Computed values

substitutional I at the Ti site 4.0 Å below the Al-terminated Al3Ti(110) surface, relaxed I position: off-site / rev-vdW-DF2 (remark: a host atom moved far off its site) / height of I above the clean surface's top atoms: -2.70 Å / displacement of I from the lattice site: 1.32 Å / distance from I to the nearest Al: 2.82 Å / distance from I to the nearest Ti: 3.00 Å / Bader charge of I: -1.09 e / largest displacement of a host atom: 1.24 Å
I_Si in TaSi₂(101̄2) (Si termination, depth 0.4 Å), I does not stay on-site when relaxed / rev-vdW-DF2 / height of I above the clean surface's top atoms: 0.79 Å / displacement of I from the lattice site: 1.66 Å / distance from I to the nearest Ta: 2.82 Å / Bader charge of I: -0.44 e / largest displacement of a host atom: 0.14 Å
I-substituted Al₃Sc(111) (one Al replaced in the terminating Al/Sc plane), I does not stay on-site when relaxed / rev-vdW-DF2 / height of I above the clean surface's top atoms: 1.32 Å / displacement of I from the lattice site: 1.32 Å / distance from I to the nearest Sc: 3.14 Å / distance from I to the nearest Al: 3.35 Å / Bader charge of I: -0.65 e / largest displacement of a host atom: 0.20 Å
I substituting for one Al atom in the first atomic layer of Al-terminated γ-TiAl(110), indices in the basis of the four-atom cell's lattice vectors / rev-vdW-DF2 / height of I above the clean surface's top atoms: 0.55 Å / displacement of I from the lattice site: 0.55 Å / distance from I to the nearest Al: 2.99 Å / distance from I to the nearest Ti: 3.05 Å / Bader charge of I: -0.69 e / largest displacement of a host atom: 0.13 Å
I in place of one Co atom 0.1 Å below the Co/Si-terminated CoSi(100) surface, I relaxes off the site / rev-vdW-DF2 (remark: metastable, as the impurity lies lower away from the site) / height of I above the clean surface's top atoms: 1.80 Å / displacement of I from the lattice site: 2.35 Å / distance from I to the nearest Si: 2.66 Å / distance from I to the nearest Co: 2.77 Å / Bader charge of I: -0.30 e / largest displacement of a host atom: 0.22 Å